Computed values

[DFT (r2SCAN)] EuRuIrAs2 (P4/nmm): crystallographic density Dx = 10.20 g/cc, cohesive energy (E_coh) = 5.01 eV/atom, density of states at the Fermi level = 0.55 per eV per atom
[DFT-PBE] AgLa2FeO6 (P21/c): crystallographic density Dx = 6.71 g/cc, energy above the convex hull of competing phases = -24 meV atom⁻¹, cohesive energy (E_coh) = 5.61 eV/atom
[DFT-PBEsol] LiPtH3 (Pm-3m): crystallographic density Dx = 7.92 g/cc, density of states at the Fermi level = 0.11 per eV per atom
[DFT (r2SCAN)] Cs2MgSn (P3121): crystallographic density Dx = 3.43 g/cc, energy above the convex hull of competing phases = 80 meV atom⁻¹, cohesive energy (E_coh) = 1.76 eV/atom